DFT results

titanium vanadium oxide TiV2O4 (space group Fd-3m), transition: Néel by HSE06 fit to orders → paramagnetic Curie temperature θp by energy-mapping analysis with HSE06 -1301 K
yttrium niobium oxide YNb2O3 (space group P-1) by r2SCAN → total magnetic moment per atom 0.00 μ_B/atom
Pd4Ag2Hg4Cd3S4 (space group P-4m2) by r2SCAN+rVV10 → V/N 20.3 Å³ per atom
bismuth oxide Bi2O3 (space group Pnma) by G0W0@r2SCAN (with r2SCAN's spin-orbit coupling added) → calculated minimum direct band gap (G0W0+SOC) 4.05 eV, lowest direct bandgap relative to the fundamental bandgap (one-shot GW with spin-orbit interaction) 0.06 eV
zinc nickel oxide ZnNiO2 (space group Fd-3m) by r2SCAN+U → elastic shear modulus 85 GPa, Young's modulus (Y) 225 GPa
K2Ca2NClF2 (space group R-3m) by r2SCAN → bulk modulus B 49 GPa
magnesium molybdenum oxide MgMoO4 (space group F-43m) by AFQMC on cohesion (against r2SCAN) → ΔE_coh (AFQMC − DFT) -0.07 eV atom⁻¹
Rh2ZrS5 (space group P-1) by r2SCAN+rVV10 → total magnetic moment per atom 0.00 μ_B/atom
lithium arsenide Li3As (space group P6_3/mmc) by SCAN → E_f -0.81 eV atom⁻¹; vs experiment: formation enthalpy = -340 kJ/mol
platinum phosphide Pt3P4 (space group Pc) by r2SCAN+rVV10 → V/N 15.6 Å³ per atom
MnRhSi (space group Pnma), (101) surface by r2SCAN → electron work function 4.33 eV
Tl2Hg3PoTe3 (space group P-1) by r2SCAN+rVV10 → calculated density 9.05 g/cm3, energy relative to competing phases 1 meV atom⁻¹, energy of cohesion 2.09 eV atom⁻¹
Ba3SrCu2Se4 (space group P-1) by r2SCAN → E_f -1.85 eV atom⁻¹
Ti-W-Fe-Be compound TiWFe3Be (space group P6_3mc) by PBEsol → elastic shear modulus 109 GPa, Young's modulus (Y) 282 GPa
rhodium tungsten oxide Rh2WO6 (space group P4_2/mnm) by r2SCAN → calculated band gap 0.00 eV
SiSe3 (space group Cmce) by r2SCAN+rVV10 → total magnetic moment per atom 0.00 μ_B/atom
strontium yttrium tin nitride Sr2YSnN3 (space group P2_1/m) by r2SCAN → V/N 19.3 Å³ per atom
LiCo4CuSi2 (space group P4/mmm) by r2SCAN (remark: the magnetic order is undecided) → largest atomic magnetic moment 0.46 Bohr magnetons, magnetization 0.00 T, unsigned degree of spin polarisation at EF 0.00 %, energetic preference for ferromagnetism over the lowest-lying alternative ordering -2 meV per magnetic atom
lutetium copper oxide Lu3CuO5 (space group P31m) by r2SCAN → total magnetic moment per atom 0.00 μ_B/atom
iron molybdenum oxide Fe3MoO6 (space group Pna2_1) by r2SCAN+U → total magnetic moment per atom 0.00 μ_B/atom
Mg3NTe2 (space group P-3m1) by r2SCAN+rVV10 → total magnetic moment per atom 0.00 μ_B/atom
calcium vanadium nitride CaVN2 (space group R-3m) by r2SCAN → bulk modulus B 200 GPa
GeN (space group R-3) by r2SCAN → V/N 14.8 Å³ per atom
indium niobium telluride InNbTe3 (space group P3) by r2SCAN+rVV10 → calculated density 6.27 g/cm3, energy relative to competing phases 11 meV atom⁻¹, energy of cohesion 3.88 eV atom⁻¹, D(EF) 0.26 per eV per atom